DFT results

r²SCAN gives a Zn atom (bonded to 4 O; 3.72 Å from the defect) at an O vacancy holding one H (charge +1; as H on metal; the missing O was bonded to 1 Ga and 2 Zn; nearest metals Ga at 1.5 Å, Zn at 2.0 Å, Zn at 2.6 Å, Ga at 2.9 Å and Ga at 2.9 Å) in a-InGaZnO4 obtained at a quenching rate of 3 K ps⁻¹ (remark: not checked against measurements; a learned potential made the glass; includes a lasting rearrangement of the glass; without the cell's charged background, about 0.2 eV higher per unit of positive charge; with the core hole its sign may differ) an initial-state Zn 1s binding-energy shift (relative to its element's mean in the defect-free film) of 0.18 eV and an initial-state Zn 1s binding-energy shift (relative to the same atom without the defect) of -0.19 eV.